Computed values

Q: What does r2SCAN+SOC give for the neutral In<sub>Ba</sub> defect in trigonal Ba<sub>2</sub>Ag<sub>3</sub>In<sub>6</sub> (P31m, no. 157) (33-atom cell, from the pure elements)?
A: The defect formation energy is 2.54 eV.

Q: What does MS-PBEl give for a neutral Mo vacancy (site 3 of 3) in ZrMo3S6Te2 (P3m1) (36-atom cell, from the pure elements) (remark: doubtful: it includes the strain energy of another functional's geometry)?
A: The defect formation energy is 3.99 eV.

Task: estimate the r2SCAN result for the neutral V<sub>Ga</sub> defect (site 4 of 4) in triclinic In<sub>3</sub>Ga<sub>4</sub>As<sub>7</sub> (P1, no. 1) (28-atom cell, from the pure elements).
Answer: defect formation energy 3.65 eV

Q: What does r2SCAN give for a neutral Ni-on-Fe antisite in Fe4Pt4Ni5 (P-1) (26-atom cell, from the pure elements)?
A: The defect formation energy is 0.41 eV.

Q: What does HSE06 give for a neutral Ta-on-W antisite in TaWMo2 (P4/mmm) (32-atom cell, from the pure elements) (remark: doubtful: it includes the strain energy of another functional's geometry)?
A: The defect formation energy is -0.34 eV.

Task: estimate the SCAN+rVV10 result for a neutral Al vacancy in HfAuAl (P-6m2) (36-atom cell, from the pure elements) (remark: doubtful: it includes the strain energy of another functional's geometry).
Answer: defect formation energy 2.96 eV

Q: What does PBEsol give for the neutral Cu<sub>i</sub> defect in trigonal KNaTiF<sub>6</sub> (P312, no. 149) (27-atom cell, from the pure elements)?
A: The defect formation energy is 3.17 eV.

Q: What does r2SCAN+D3(BJ)-ATM give for a neutral Pd vacancy in TaPd2Cu (I4/mmm) (32-atom cell, from the pure elements)?
A: The defect formation energy is 2.69 eV.

Task: estimate the HSE06 result for the neutral V<sub>Ge</sub> defect in triclinic Cs<sub>2</sub>Hg<sub>3</sub>Ge<sub>2</sub>S<sub>8</sub> (P-1, no. 2) (30-atom cell, from the pure elements) (remark: doubtful: it includes the strain energy of another functional's geometry).
Answer: defect formation energy 2.82 eV

Q: What does PBEsol give for a neutral N vacancy (site 4 of 7) in In2Ga2Al3N7 (R3m) (42-atom cell, from the pure elements)?
A: The defect formation energy is 1.57 eV.

Q: What does r2SCAN+SOC give for the neutral V<sub>La</sub> defect (next to 2 As, 3 S and 1 Se) in monoclinic ordered La<sub>3</sub>AsSe<sub>0.5</sub>S<sub>1.5</sub> (C2/m, no. 12) (36-atom cell, from the pure elements) (remark: doubtful: it includes the strain energy of another functional's geometry)?
A: The defect formation energy is 3.15 eV.

Task: estimate the LDA result for the neutral V<sub>K</sub> defect (site 2 of 2) in monoclinic K<sub>2</sub>YScTe<sub>4</sub> (P2/m, no. 10) (32-atom cell, from the pure elements) (remark: doubtful: it includes the strain energy of another functional's geometry).
Answer: defect formation energy 2.70 eV

Task: estimate the PBEsol result for the neutral Sc<sub>Br</sub> defect in cubic Fr<sub>2</sub>ScTlBr<sub>6</sub> (Fm-3m, no. 225) (30-atom cell, from the pure elements).
Answer: defect formation energy 5.85 eV

Task: estimate the r2SCAN result for the neutral V<sub>P</sub> defect in tetragonal YbRu<sub>2</sub>P<sub>2</sub> (I4/mmm, no. 139) (25-atom cell, from the pure elements) (remark: doubtful).
Answer: defect formation energy 4.27 eV

Task: estimate the optB88-vdW result for the neutral C<sub>Ge</sub> defect (site 3 of 3) in triclinic Si<sub>6</sub>CGe<sub>5</sub> (P1, no. 1) (36-atom cell, from the pure elements) (remark: doubtful: it includes the strain energy of another functional's geometry).
Answer: defect formation energy 0.69 eV

Q: What does PBEsol give for a neutral Zn vacancy (site 5 of 5) in CdZn5SSe5 (P3m1) (36-atom cell, from the pure elements)?
A: The defect formation energy is 3.44 eV.

Task: estimate the r2SCAN result for the neutral V<sub>Bi</sub> defect in tetragonal YbBi<sub>2</sub>O<sub>4</sub>I (P4/mmm, no. 123) (32-atom cell, from the pure elements) (remark: doubtful).
Answer: defect formation energy 6.03 eV

Q: What does LDA give for a neutral Sc-on-Ga antisite (site 2 of 3) in Sc4PdGa3 (Pmm2) (32-atom cell, from the pure elements) (remark: doubtful: it includes the strain energy of another functional's geometry)?
A: The defect formation energy is 1.51 eV.

Task: estimate the PET-OMat-S (machine-learned potential) result for the neutral V<sub>Mg</sub> defect (next to 1 Cu, 2 Ir, 5 La and 4 Mg) in orthorhombic Mg<sub>4</sub>La<sub>2</sub>IrCu (Amm2, no. 38) (24-atom cell, from the pure elements).
Answer: defect formation energy 1.41 eV

Task: estimate the r2SCAN result for the neutral Br<sub>i</sub> defect in tetragonal SrClBr (P4/nmm, no. 129) (24-atom cell, from the pure elements).
Answer: defect formation energy 1.54 eV

Q: What does HSE06 give for the neutral H<sub>i</sub> defect in hexagonal Na<sub>3</sub>Ca<sub>3</sub>AlSb<sub>4</sub> (P6<sub>3</sub>mc, no. 186) (44-atom cell, from the pure elements) (remark: doubtful: it includes the strain energy of another functional's geometry)?
A: The defect formation energy is 1.46 eV.

Q: What does PBEsol give for the neutral Te<sub>Ir</sub> defect in orthorhombic La<sub>7</sub>Ir<sub>2</sub>Te<sub>2</sub> (Imm2, no. 44) (33-atom cell, from the pure elements)?
A: The defect formation energy is -1.14 eV.

Task: estimate the LDA result for the neutral V<sub>Si</sub> defect (site 3 of 9) in monoclinic ordered Sn<sub>0.0625</sub>Ge<sub>0.125</sub>Si<sub>0.8125</sub> (Cm, no. 8) (32-atom cell, from the pure elements) (remark: doubtful: it includes the strain energy of another functional's geometry).
Answer: defect formation energy 3.33 eV

Q: What does r2SCAN give for the neutral V<sub>As</sub> defect (site 1 of 3) in rhombohedral Ga<sub>6</sub>AlAs<sub>7</sub> (R3, no. 146) (42-atom cell, from the pure elements) (remark: doubtful)?
A: The defect formation energy is 3.95 eV.